* C8H14O4 (space group P21/c): r2SCAN+rVV10 shifted to the HSE06 gap long-wavelength refractive index 1.58, electronic dielectric constant 2.50, refractive index at 589 nm 1.59, long-wavelength refractive-index anisotropy 0.049, Δn at 589 nm 0.051, Abbe number V_d 69
* HfSiO4 (space group I41/amd): r2SCAN meta-GGA m_e* (∥ ab) 1.7 m₀, electron effective mass m_e* along the c direction 17 m₀
* Ta2NbRh (space group Fm-3m): r2SCAN meta-GGA NN Ta–Nb separation 2.78 Å, NN Ta–Rh separation 2.78 Å
* Hf₃ZrN₃ (space group I4̄3m): r2SCAN meta-GGA electronic density of states at the Fermi level N(E_F) 0.45 per eV per atom